Simulation summary

Ti at the bcc W Σ9 (114)[1-10] symmetric tilt GB, solute coverage of one atom per 0.85 nm²
functional: r²SCAN
remark: this method missed its lab check
min E_seg vs. substitutional solute in bulk W (E_seg < 0: segregation favored): -0.48 eV